First-principles data

CHGNet 0.3.0 (machine-learned potential) gives HfTaO$_4$ [#129] (at 10 GPa) a cell volume per atom of 10 Å^3/atom.
DFT-HSE06 predicts that Y$_2$C$_3$N$_6$ [#167] (+2.4% isotropic strain within the (0001) plane) has a cell volume per atom of 17 Å^3/atom.